Simulation summary

Within rVV10, Mo3WS12 (P4) is found to have a bulk modulus of 36 GPa.

ZnRb$_2$GeTe$_4$ (I-42m, tetragonal) was studied in PET-OMAD-S (machine-learned potential), where its bulk modulus equals 20 GPa.

Within HSE06, FeV$_3$Ta$_2$ (R-3m, rhombohedral) is found to have a bulk modulus of 241 GPa.

Within BEEF-vdW, YRa2AsO6 (Fm-3m) is found to have a bulk modulus of 128 GPa.

RhFe$_5$ (C2/m, monoclinic) was studied in MACE-MPA-0 (machine-learned potential), where its bulk modulus equals 188 GPa.

Within r2SCAN, GaAlBaO$_4$ (P1, triclinic) is found to have a bulk modulus of 83 GPa.

Within SevenNet-l3i5 (machine-learned potential), Ta3W2Cu (P4/mmm) is found to have a bulk modulus of 221 GPa.

Within PBEsol, CuSiBiS (R3m) is found to have a bulk modulus of 59 GPa.

Within LDA, Tl$_2$KRbBr$_4$ (P2/m, monoclinic) is found to have a bulk modulus of 22 GPa.

Within PBEsol, Ga$_4$Zn$_2$InMgBa$_2$ (C222, orthorhombic) is found to have a bulk modulus of 50 GPa.

Within PET-OMat-S (machine-learned potential), SnInNi$_2$ (P4/mmm, tetragonal) is found to have a bulk modulus of 113 GPa.

Ga$_3$Ca (Pm-3m, cubic) was studied in HSEsol, where its bulk modulus equals 53 GPa.

Within rVV10, H$_2$Ba$_2$SOI$_2$ (Cm, monoclinic) is found to have a bulk modulus of 27 GPa.

GeAlGaO$_4$ (Cc, monoclinic) was studied in MACE-MPA-0 (machine-learned potential), where its bulk modulus equals 55 GPa.

Within PBEsol, CdAgNaSiO$_4$ (I-4, tetragonal) is found to have a bulk modulus of 93 GPa.

PtMgBaO$_3$ (C2/m, monoclinic) was studied in PBEsol, where its bulk modulus equals 97 GPa.